Computed values

RbCd(CO3)F (P-6m2) | r²SCAN | C11: 108 GPa | C12: 48.7 GPa | C13: 45.0 GPa | C33: 109 GPa | C44: 18.3 GPa
Ba2Cu3 (R-3m) | r²SCAN | wavelength of the reflectance dip: 520 nm | R_min at the reflectivity dip: 37 %
YAu2Zn3 (C2/m) | r²SCAN | formation energy per atom: -0.48 eV/atom
Pt6Zn8Al (R-3) | r²SCAN | wavelength of the reflectance dip: 520 nm | R_min at the reflectivity dip: 54 %